According to r²SCAN, Zn3Ni4Ge in I4/mmm, No. 139 has a ΔEf of -0.24 eV atom⁻¹.
At the r²SCAN level, Ag3AsS4 in Pmn21, No. 31 shows a compression modulus of 47 GPa.
At the r²SCAN level, a (001)-oriented surface of TaGaSr2O6 in I4/m, No. 87 shows a γ_surf of 1.33 J/m^2.
According to r²SCAN, Y5Ge6 in Cmmm has a total magnetic moment per atom of 0.00 μ_B/atom.